r2SCAN meta-GGA run on monoclinic HfO2, C–Ti complex (C_O–Ti_Hf), charge +4, at a 3-fold site of O, C1 symmetry, local vibrational mode: the 2nd highest of 3, mainly a stretch of O-C (remark: its lab check passed, but had no case like this) finished: harm. freq. = 1140 cm^-1, harmonic frequency with ¹³C substituted for ¹²C at the defect C atom = 1110 cm^-1, harmonic frequency ω with an O atom 1.34 Å away from the defect's C labeled as ¹⁸O instead of ¹⁶O = 1123 cm^-1
DFT (PBEsol) run on α-cristobalite SiO2(101) surface with 4.9 single silanol groups per nm², band of the Si-O stretch of OH bonded to Si (mixed with the bend of OH bonded to Si; motion of the slab's own bonds; 5 modes per cell) at the reacting site before the step O-H* + HfCl4 → O-HfCl3* + HCl, lateral cell size 1.6 nm² (remark: such values missed their lab check in r2SCAN+rVV10) finished: intensity-weighted band centre (harmonic) = 905 cm^-1